compound  symmetry  system  functional  result
trigonal Mg<sub>3</sub>Y<sub>3</sub>Ag<sub>2</sub>Zn  P31m  neutral antisite Zn on the Ag sublattice (Zn<sub>Ag</sub>), 27-atom cell  AM05  density of states within about 0.4 eV of the Fermi level 0.784 states/eV per atom
hexagonal Ti<sub>4</sub>C<sub>2</sub>SSe  P-6m2  (11-20) surface, 4.8 Å film  PET-OMat-S (machine-learned potential)  surface energy 2.0 J/m²
tetragonal Sc<sub>5</sub>CoAg<sub>4</sub>  P4/mmm  -  GGA-PBEsol  elastic constant C13 86.73 GPa; elastic constant C33 118.9 GPa; elastic constant C44 47.24 GPa; largest spin moment on one atom 0.742 μB; Poisson's ratio (Hill average) 0.342; longitudinal speed of sound in a polycrystal 4.681 km/s
α-FeSi<sub>2</sub>  -  Ga dopant on a Si site (Ga<sub>Si</sub>), 1 in 16  LDA  density of states within about 0.4 eV of the Fermi level 0.366 states/eV per atom